Compound; Case; Functional; Principal ¹⁴N hyperfine value (smallest in size) [MHz]; Principal ¹⁴N hyperfine value (middle in size) [MHz]; Principal ¹⁴N hyperfine value (largest in size) [MHz]; Core-polarization part of the isotropic ¹⁴N hyperfine coupling [MHz]
AlN; (V_Al–Ge_Al) defect complex, charge +1, spin 3/2, about Cs symmetry, nucleus: N with 3 Al at 1.88 Å, 3.48 Å from the atom with the most spin; HSE06; -3.38; -3.41; 33.2; -12.2